{"formula": "In2Sr2O5", "sg": "No. 12", "case": "Mn(In) defect", "xc": "r²SCAN with HSE06 band edges", "remark": "further charges may be stable", "(+2/+1) defect level above the top of the valence band [eV]": 0.70, "(+2/+1) defect level below the bottom of the conduction band [eV]": 2.33, "(+1/0) defect level above the top of the valence band [eV]": 1.80, "(+1/0) defect level below the bottom of the conduction band [eV]": 1.23}
{"formula": "indium(II) telluride", "sg": "No. 166", "case": "As(Te) defect", "xc": "r²SCAN+rVV10 with HSE06 band edges", "(0/-1) defect level above the top of the valence band [eV]": 0.03, "(0/-1) defect level below the bottom of the conduction band [eV]": 0.93}
{"formula": "V5Si", "sg": "No. 65", "case": "v(V) migration, path: the easiest that leads in all three directions", "xc": "r²SCAN on a learned potential's paths", "3D migration barrier [eV]": 1.73}
{"formula": "perovskite TiNdO3", "case": "(0 1 0) surface, terminated by a half layer of NdO, with O beneath, from the bulk band edges", "xc": "HSE", "remark": "4f levels left out", "valence band maximum below the vacuum level [eV]": 2.8}
{"formula": "m-zirconium(IV) oxide", "case": "Nb(Zr) defect", "xc": "HSE", "(+1/0) defect level above the top of the valence band [eV]": 3.66, "(+1/0) defect level below the bottom of the conduction band [eV]": 1.60, "(0/-1) defect level above the top of the valence band [eV]": 4.32, "(0/-1) defect level below the bottom of the conduction band [eV]": 0.93}
{"formula": "wurtzite-stannite CdCu2SiS4", "case": "V(Cu)^{×} defect, Cu-rich", "xc": "r²SCAN", "ΔE_f [eV]": 0.5}
{"formula": "ordered Ga0.75Al0.25Sb", "sg": "No. 215", "case": "V(Sb) defect, in the growth that favours it most", "xc": "r²SCAN+rVV10 with HSE06 band edges", "remark": "further charges may be stable", "formation energy with the Fermi level at midgap [eV]": 2.86}
{"formula": "double perovskite MoZnSr2O6", "sg": "No. 87", "case": "V(O) defect, site 8h at 0.22 0.3 0", "xc": "r²SCAN with HSE06 band edges", "remark": "further charges may be stable", "no. of unpaired electrons for defect charge +2": 0.00, "no. of unpaired electrons for defect charge +1": 1}